MnNi4Ge6 (manganese nickel germanide) (space group I-42m) by SevenNet-l3i5 (machine-learned potential) → atomic volume 15 Å³/atom
Ti2Co3Al (space group P4/mmm) by LDA (remark: doubtful) → atomic volume 12 Å³/atom
CaMnO3 (space group Cmcm) by LDA+U → atomic volume 16 Å³/atom
Mg2Be2ZnTe5 (magnesium beryllium zinc telluride) (space group R3m) by MACE-MPA-0 (machine-learned potential) → atomic volume 23 Å³/atom